Calculated properties

Calculations on Ga diffusion along the Σ3 (111)[1-10] symmetric tilt grain boundary in fcc Cu with RPBE (remark: the same calculation in r2SCAN missed its lab check) yield an energy change on segregation from the lowest-energy site in bulk Cu (negative if energetically favourable) of 0.00 eV.